Calculations on the transition state for the gas-phase protolysis reaction SnCl2 + HI → SnClI + HCl (reaction path with 2S+1 = 1) with ωB97X-D3(BJ) yield a distance between the Sn and Cl atoms of the bond being broken of 2.54 Å, a Sn–Cl Mayer BO (bond being broken) of 0.65, a distance between the H and I atoms of the bond being broken of 1.77 Å, a H–I Mayer BO (bond being broken) of 0.63, a r(Sn–I) for the bond being formed of 2.96 Å and a Mayer bond order (MBO) of the Sn–I bond being formed of 0.55.
Calculations on HCl(ad) → Cl(ad) + H(ad) on the Al-terminated Al3Ta(110) slab pre-dosed with 9.3 C per nm² (cell cross-section 1.4 nm^2) with rev-vdW-DF2 (remark: this method missed its lab check on clean surfaces' barriers; the surface itself rearranges; an adsorbed state may be short-lived; the layer has a lower arrangement that the search missed; the barrier may be far too high, as the path may not begin at the reactant's lowest pose; the layer rearranges into a higher form than its reference, and a lower one may exist; the search may have missed a lower arrangement of the layer; may include a further rebuilding of the surface) yield a forward barrier Ea,fwd, referenced to the adsorbed reactant of 0.50 eV.
Calculations on the gas-phase dissociative electron attachment e⁻ + SbMe2Ph → SbMe2⁻ + Ph with CCSD(T)//ωB97X-D3(BJ) (remark: not checked against measurements) yield a thermochemical threshold Eth(0 K) of 2.10 eV.
Calculations on In on Nb's site in ferroelectric LiNbO3 in R3c (with the pure elements as reservoirs) with HSE06 (remark: a hybrid suits this metal reservoir poorly; not checked against measurements) yield a formation energy in the 0 charge state with the Fermi level at the valence band maximum of 8.43 eV.
With r²SCAN, we obtain for a C dangling bond back-bonded to three Si atoms near the interface of SiO2 on the polar faces of 4H-SiC (model 3) (0.7 Å into the 4H-SiC from interface 2, the C face, (000-1), of 4H-SiC against SiO2, total charge +1, reaction: C-H → bare C + H in a nearby bond) (remark: one path at one site in one model; the bonds that change differ from those named; the products have a lower arrangement; only H's modes are counted; the same calculation in HSE06 missed its lab check) a ZPE correction to the forward barrier (H) of -0.139 eV, a ΔE_ZPE‡ (forward, D) of -0.098 eV, a ΔE_ZPE,rev (H) of -0.131 eV, a ΔE_ZPE,rev (D) of -0.092 eV, a ZPE correction to the reaction energy (H) of -0.009 eV and a zero-point energy contribution to ΔE of reaction, with deuterium of -0.006 eV.
Calculations on a Sc–B defect pair (Sc_{Ga}–B_{Ga}) in wurtzite GaN (charge +1, Cs symmetry, local vibrational mode: the 2nd highest of 8) with RPBE at r²SCAN's lattice yield an ω_harm of 956 cm^-1.
Calculations on a Zr–Si defect pair (Zr_{Hf}–Si_{Hf}) in HfO2 in #29 (charge +1, spin 1/2, about C1 symmetry, nucleus: Hf with 7 O at 2.05 to 2.32 Å, 3.54 Å from the atom with the most spin) with r²SCAN on HSE06 geometries (remark: the electron may be partly the host's own; the isotropic part lacks core polarization) yield an A_iso(¹⁷⁷Hf) of -6.04 MHz and an axial part (A∥ − A_iso)/2 of the ¹⁷⁷Hf hyperfine tensor of 0.15 MHz.
Calculations on WCl5 adsorbed on the fluorinated wurtzite ZnO(10-10) surface with a surface F density of 11.9 nm⁻² (molecularly adsorbed at 0.75 per nm²) with ωB97M-V//r²SCAN+rVV10 (remark: not checked against measurements; partly dissociated, with a bond stretched by over 18%; the surface is metastable, as it has a lower form; at best metastable, as a reacted form is lower in r2SCAN+rVV10; a bond of the surface opens) yield an adsorption energy (negative if bound) of -2.19 eV.
With PBEsol, we obtain for a single Sb atom adsorbed on clean InP(110) (remark: not checked against measurements) an Ead, free-atom reference (negative for exothermic adsorption) of -2.249 eV.
With HSE06, we obtain for Nb-for-N substitution in a suspended h-BN monolayer (remark: the same atoms are lower as another defect; such sites, shapes and spins missed their lab check) a d(Nb–B) to the nearest neighbour at q = 0 of 2.19 Å, a Bader charge of the Nb atom in charge state 0 of 0.60 e, a total spin moment, charge state -1 of 1 μB, a d(Nb–B) to the nearest neighbour at q = -1 of 2.18 Å and a Bader charge of the Nb atom in charge state -1 of 0.35 e.
Calculations on HI(ads) on Cl-precovered Ir(111) with an Cl areal density of 7.8 × 10^14 cm⁻² (cell cross-section 1.03 nm^2) with optB88-vdW//rev-vdW-DF2 (remark: the same calculation in rev-vdW-DF2 missed its lab check on clean surfaces; the layer rearranges into a higher form than its reference, and a lower one may exist; the search may have missed a lower arrangement of the layer) yield an adsorption energy E_ads (negative = bound) of -0.42 eV.
With r²SCAN, we obtain for the Ta interstitial (Ta_{i}) in ordered Ga0.75Al0.25P in #215 (alloy with an ordered atomic arrangement) (remark: the spin is unsure; a lower state may be missing) a Ta local moment for q = +2 (PAW sphere) of 1.40 μB, a Ta local moment for q = +1 (PAW sphere) of 0.96 μB and a Ta local moment for q = 0 (PAW sphere) of 0.50 μB.
With r²SCAN molecular dynamics, we obtain for the recoil ejection of Ru from the surface of pristine Ru(0001) after an uptake of 7.9 O atoms nm⁻² (Ru kicked along the outward surface normal with 11.2 eV, bonded by 9 Ru-Ru and 2 Ru-O bonds, 1.16 Å beneath the topmost atom, 0.76 nm² supercell, T = 0 K, single trajectory) an elevation of Ru relative to its starting height at an elapsed time of 13.16 fs of 0.58 Å, an elevation of Ru relative to its starting height at an elapsed time of 24.64 fs of 1.03 Å, an elevation of Ru relative to its starting height at an elapsed time of 39.64 fs of 1.56 Å, an elevation of Ru relative to its starting height at an elapsed time of 53.09 fs of 2.01 Å, an elevation of Ru relative to its starting height at an elapsed time of 70.82 fs of 2.53 Å and an elevation of Ru relative to its starting height at an elapsed time of 91.82 fs of 3.04 Å.
With PBE0-D3(BJ)//ωB97X-D3(BJ), we obtain for the gas-phase protolysis Ta((CH3)3CN)(N(CH3)2)3 + CH3OH → Ta((CH3)3CN)(N(CH3)2)2(CH3O) + HN(CH3)2 (remark: the same calculation in ωB97M-V missed its lab check on activation energies) a singlet TS enthalpy relative to isolated reactants (T = 298 K) of -26.7 kJ/mol.
With HSE06 ΔSCF on r²SCAN+rVV10 geometries, we obtain for a C atom (in C2H5S; bonded to 2 H, C and S) of reacted EtSH (split into C2H5S (on Si) and H (on C)) on clean (11-20) surface of the 4H polytype of SiC (0.93 nm⁻² coverage) (remark: not checked against measurements; other products may be lower) a C 1s binding energy shift referenced to C bonded to 2 H, C and S in gaseous ethanethiol of -1.41 eV.
Calculations on interstitial Ni in amorphous In2O3 (q = +3, ensemble mean over amorphous models, lowest-energy site in each) with r²SCAN (remark: this method missed its lab check; a learned potential made the glass) yield a distance from Ni to its nearest neighbor of 1.83 Å.